[r2SCAN+U] VMn2O6 (P2_1) (remark: the magnetic order is undecided): highest magnetic moment on any atom = 2.71 μB, magnetisation μ0M = 0.95 T, absolute DOS spin polarization at EF = 100 %, lowest energy among non-FM spin configurations, referenced to FM = 0.0 meV per magnetic atom
[r2SCAN meta-GGA] rock-salt europium sulphide (Fm-3m): bulk modulus B0 = 55 GPa; vs observed: bulk modulus = 61 GPa (cubic)